Computed values

Compound	Symmetry	Method	Remark	Result
ZrTaW2Ge2	P4mm	HSE06 hybrid DFT	doubtful: the cell is unstable against strain in DFT	single-crystal elastic constant C11 200.0 GPa; single-crystal elastic constant C12 277.4 GPa; single-crystal elastic constant C13 137.3 GPa; single-crystal elastic constant C33 390.8 GPa; single-crystal elastic constant C44 83.98 GPa
Pt4CuAl3	P4/mmm	MACE-MPA-0 (machine-learned potential)	-	single-crystal elastic constant C11 148.1 GPa; single-crystal elastic constant C12 207.2 GPa; single-crystal elastic constant C13 158.1 GPa; single-crystal elastic constant C33 325.7 GPa; single-crystal elastic constant C44 70.88 GPa
CdZnOS	P4/nmm	MACE-MPA-0 (machine-learned potential)	-	single-crystal elastic constant C11 1.54 GPa; single-crystal elastic constant C12 216.2 GPa; single-crystal elastic constant C13 35.74 GPa; single-crystal elastic constant C33 83.00 GPa; single-crystal elastic constant C44 13.92 GPa
PtIrAl2	Fm-3m	GAM	doubtful: the cell is unstable against strain in DFT	single-crystal elastic constant C11 165.1 GPa; single-crystal elastic constant C12 212.1 GPa; single-crystal elastic constant C44 134.3 GPa
Hf2CuRh	P4/mmm	PET-OMat-S (machine-learned potential)	-	single-crystal elastic constant C11 140.4 GPa; single-crystal elastic constant C12 173.6 GPa; single-crystal elastic constant C13 129.8 GPa; single-crystal elastic constant C33 167.5 GPa; single-crystal elastic constant C44 43.93 GPa
Mg2Nb2Zr	I4/mmm	PET-OMAD-S (machine-learned potential)	-	single-crystal elastic constant C11 165.7 GPa; single-crystal elastic constant C12 41.22 GPa; single-crystal elastic constant C13 49.42 GPa; single-crystal elastic constant C33 125.0 GPa; single-crystal elastic constant C44 39.94 GPa
Cu2GaSi	P4/mmm	DFT (PBEsol)	doubtful: the cell is unstable against strain in DFT	single-crystal elastic constant C11 153.8 GPa; single-crystal elastic constant C12 116.6 GPa; single-crystal elastic constant C13 96.22 GPa; single-crystal elastic constant C33 192.7 GPa; single-crystal elastic constant C44 -36.42 GPa
LiN3	R-3m	DFT (PBEsol)	doubtful: the cell is unstable against strain in DFT	single-crystal elastic constant C11 57.94 GPa; single-crystal elastic constant C12 18.77 GPa; single-crystal elastic constant C13 17.52 GPa; single-crystal elastic constant C33 166.2 GPa; single-crystal elastic constant C44 -16.76 GPa
HfIrCuSn	I-4m2	DFT (PBEsol)	doubtful: the cell is unstable against strain in DFT	single-crystal elastic constant C11 255.7 GPa; single-crystal elastic constant C12 118.0 GPa; single-crystal elastic constant C13 173.7 GPa; single-crystal elastic constant C33 196.6 GPa; single-crystal elastic constant C44 83.93 GPa
Mo2AlRh	I4/mmm	MACE-MPA-0 (machine-learned potential)	doubtful: the cell is unstable against strain in DFT	single-crystal elastic constant C11 209.3 GPa; single-crystal elastic constant C12 281.5 GPa; single-crystal elastic constant C13 178.5 GPa; single-crystal elastic constant C33 293.2 GPa; single-crystal elastic constant C44 108.8 GPa
NaRbSeO4	I-4	DFT (PBEsol)	-	single-crystal elastic constant C11 37.41 GPa; single-crystal elastic constant C12 19.40 GPa; single-crystal elastic constant C13 18.75 GPa; single-crystal elastic constant C33 24.09 GPa; single-crystal elastic constant C44 -0.16 GPa
AlLaRu2Ge2	P4mm	PET-OMat-S (machine-learned potential)	-	single-crystal elastic constant C11 188.8 GPa; single-crystal elastic constant C12 66.10 GPa; single-crystal elastic constant C13 43.93 GPa; single-crystal elastic constant C33 90.61 GPa; single-crystal elastic constant C44 -15.27 GPa